Computed values

The (111) surface of monoclinic SrLaMgTaO6 (Pc, No. 7) was studied in r2SCAN+rVV10, where its surface energy equals 1.61 J/m^2.